Computed values

Task: estimate the RPBE + harmonic transition-state theory on rescaled rev-vdW-DF2 geometries and vibrations result for migration of atomic hydrogen out toward the stepped (211) face of rhodium (15.5 H nm⁻² adsorbed layer with 11 atoms per cell, most weakly bound atom from its lowest-energy site at depth 2.15 to 4.3 Å to its lowest-energy site at depth 0 to 2.15 Å, other atoms of the layer left on the surface, tunneling excluded) (remark: not checked against measurements).
Answer: log10 of the rate coefficient in 1/s at 200 °C 8.3, log10 of the rate coefficient in 1/s at 300 °C 9.0 and log10 of the rate coefficient in 1/s at 400 °C 9.6

Q: What does RPBE + harmonic transition-state theory on rescaled rev-vdW-DF2 geometries and vibrations give for subsurface H migration toward the (100) surface of Mo (weakest-bound H, 15.1/nm² coverage (12 per cell), rest still adsorbed on the surface, transfer from the most stable site 0–2.15 Å deep up to the most stable surface site, no tunneling correction) (remark: not checked against measurements)?
A: The log10 of the rate coefficient in 1/s at 200 °C is 11.6, the log10 of the rate coefficient in 1/s at 300 °C is 11.9 and the log10 of the rate coefficient in 1/s at 400 °C is 12.1.